Simulation summary

crystal; symmetry; method; calculated bandgap [eV]
L12-ordered Pt₃Cr; -; TM; 0.0
tetragonal InB₄PSb₄; I-4, no. 82; optB86b-vdW; 0.7
hexagonal InAg₂Au₃; P-6m2, no. 187; HISS; 0.0
V4AgCuC2; P-6m2; HSE06 hybrid DFT; 0.0